Simulation summary

| Crystal | Symmetry | Case | Functional | Remark | Highest zone-center phonon [cm-1] |
|---|---|---|---|---|---|
| cubic strontium calcium gold arsenide SrCaAuAs | F-43m | - | DFT-PBEsol | without LO-TO splitting | 161 |
| AlB2-type HfB2 | - | uniaxial [11-20] strain of +3%, laterally clamped | DFT-PBEsol | without LO-TO splitting | 806 |
| C54 TiGe2 | - | +1% biaxial strain parallel to (001), zero out-of-plane strain | DFT-PBEsol | without LO-TO splitting | 311 |
| orthorhombic cesium gold fluoride CsAu2F3 | Immm | - | hybrid DFT (HSE06) | doubtful: it relaxed to a cell whose proportions differ from the given one's by over 8%; without LO-TO splitting | 528 |
| trigonal cesium yttrium selenide CsYSe2 | P-3m1 | - | DFT (r2SCAN) | without LO-TO splitting | 207 |
| tetragonal ordered Mg0.25Hg0.75S | P-4m2 | - | DFT (r2SCAN) | without LO-TO splitting | 344 |
| TiPt5 | Cmmm | - | DFT (r2SCAN) | without LO-TO splitting | 226 |
| MgAg2SnSe3Te | Cm | - | DFT (r2SCAN) | without LO-TO splitting | 275 |
| monoclinic In2Ga2AsP2Sb | P2 | +2% biaxial strain parallel to (100), zero out-of-plane strain | MACE-MPA-0 (machine-learned potential) | without LO-TO splitting | 293 |
| orthorhombic potassium sodium gold telluride KNaAu2Te2 | Amm2 | - | DFT (r2SCAN) | without LO-TO splitting | 191 |
| monoclinic TeSe2 | C2 | - | HSE06+D3 | without LO-TO splitting | 237 |
| trigonal GaAl3N2P2 | P3m1 | +4.5% biaxial strain parallel to (0001), zero out-of-plane strain | MACE-MPA-0 (machine-learned potential) | without LO-TO splitting | 615 |